With ωB97M-V//ωB97X-D3(BJ), we obtain for the SnBr⁺ + Cl dissociation pathway of isolated SnClBr⁺ (remark: not checked against measurements) a 0 K dissociation energy of 1.28 eV.
Calculations on the gas-phase dissociation SiHMeCl2⁺ → SiHMeCl + Cl⁺ with ωB97M-V//ωB97X-D3(BJ) (remark: not checked against measurements) yield a 0 K dissociation energy of 7.34 eV.
With ωB97M-V//ωB97X-D3(BJ), we obtain for the gas-phase dissociation HfCpH2⁺ → HfCpH⁺ + H (remark: not checked against measurements) a 0 K dissociation energy of 3.02 eV.
Calculations on the gas-phase dissociation Zn(CH2SiMe3)Cl⁺ → ZnCl + CH2SiMe3⁺ (rearranged) with ωB97M-V//ωB97X-D3(BJ) (remark: not checked against measurements) yield a 0 K dissociation energy of 0.45 eV.
With ωB97M-V//ωB97X-D3(BJ), we obtain for the gas-phase dissociation ZrCl3(NSi2H6)⁻ → ZrCl2(NSi2H6)⁻ (rearranged) + Cl (remark: not checked against measurements) a 0 K dissociation energy of 5.07 eV.
Calculations on the gas-phase dissociation InEt2Cl⁻ → InEtCl + C2H5⁻ with ωB97M-V//ωB97X-D3(BJ) (remark: not checked against measurements) yield a 0 K dissociation energy of 3.51 eV.
Calculations on the gas-phase dissociation CHF=CF⁺ → C2F2 + H⁺ (parent molecule: 1,2-difluorovinyl radical) with ωB97M-V//ωB97X-D3(BJ) (remark: not checked against measurements; a ground state's spin is unsure) yield a 0 K dissociation energy of 6.50 eV.
With ωB97M-V//ωB97X-D3(BJ), we obtain for the gas-phase dissociation Mg(NH2)(OiPr)⁻ → Mg(OiPr) + NH2⁻ (remark: not checked against measurements) a 0 K dissociation energy of 3.16 eV.
Calculations on the dissociation of SnCl2Br⁻ into SnClBr⁻ and Cl in the gas phase with ωB97M-V//ωB97X-D3(BJ) (remark: not checked against measurements) yield a 0 K dissociation energy of 4.30 eV.
Calculations on bond cleavage in the gas-phase Te(SiH3) anion yielding neutral Te and the SiH3 anion with ωB97M-V//ωB97X-D3(BJ) (remark: not checked against measurements) yield a 0 K dissociation energy of 3.56 eV.
With ωB97M-V//ωB97X-D3(BJ), we obtain for H2O loss from the weakly bound gas-phase complex NiCl2(OH2)⁻ to give NiCl2⁻ (remark: not checked against measurements) a 0 K dissociation energy of 0.37 eV.
Calculations on the gas-phase dissociation CoF⁺ → Co⁺ + F with ωB97M-V//ωB97X-D3(BJ) (remark: not checked against measurements) yield a 0 K dissociation energy of 3.41 eV.
Calculations on the gas-phase dissociation Ru(allyl)I(CO)2⁺ → Ru(allyl)(CO)2 + I⁺ with ωB97M-V//ωB97X-D3(BJ) (remark: not checked against measurements; includes a large, rough spin-orbit shift) yield a 0 K dissociation energy of 4.52 eV.
Calculations on the reaction RhCl⁺(g) → Rh(g) + Cl⁺(g) with ωB97M-V//ωB97X-D3(BJ) (remark: not checked against measurements; a ground state's spin is unsure; an atom's spin-orbit lowering may be too small) yield a 0 K dissociation energy of 7.70 eV.
With ωB97M-V//ωB97X-D3(BJ), we obtain for the dissociation of MoH2F4⁻ into MoH2F3⁻ and F in the gas phase (remark: not checked against measurements) a 0 K dissociation energy of 4.77 eV.
With ωB97M-V//ωB97X-D3(BJ), we obtain for the dissociation of InBr2⁻ into InBr⁻ and Br in the gas phase (remark: not checked against measurements) a 0 K dissociation energy of 4.15 eV.
With ωB97M-V//ωB97X-D3(BJ), we obtain for the gas-phase dissociation WF6(NMe3)⁺ (in loosely held pieces) → WF5(NMe3)⁺ + F (remark: not checked against measurements) a 0 K dissociation energy of 3.61 eV.
Calculations on the gas-phase dissociation MoO2(OiPr)⁺ → MoO(OiPr)⁺ + O with ωB97M-V//ωB97X-D3(BJ) (remark: not checked against measurements) yield a 0 K dissociation energy of 5.15 eV.
With ωB97M-V//ωB97X-D3(BJ), we obtain for the gas-phase dissociation Ta(NtBu)(NH2)2⁺ → Ta(NtBu)(NH2)⁺ + NH2 (remark: not checked against measurements) a 0 K dissociation energy of 4.59 eV.
Calculations on the ScCl⁺ + O dissociation pathway of isolated ScOCl⁺ with ωB97M-V//ωB97X-D3(BJ) (remark: not checked against measurements; unsure, as CCSD(T) disagrees) yield a 0 K dissociation energy of 3.77 eV.
With ωB97M-V//ωB97X-D3(BJ), we obtain for the gas-phase dissociation MoO2Cl2(py)⁺ (rearranged) → MoO2Cl2 + pyridine⁺ (py: pyridine) (remark: not checked against measurements) a 0 K dissociation energy of 0.74 eV.
With ωB97M-V//ωB97X-D3(BJ), we obtain for the gas-phase dissociation MoCl2(NH2)⁻ → MoCl2⁻ + NH2 (remark: not checked against measurements) a 0 K dissociation energy of 2.84 eV.
Calculations on rearranged CBr3I⁺ → CBr2I⁺ + Br (gas phase) with ωB97M-V//ωB97X-D3(BJ) (remark: not checked against measurements; the ion is at best metastable) yield a 0 K dissociation energy of 0.38 eV.
With ωB97M-V//ωB97X-D3(BJ), we obtain for the gas-phase dissociation MoCp(NO)⁺ → MoCp + NO⁺ (remark: not checked against measurements; spin-contaminated) a 0 K dissociation energy of 6.05 eV.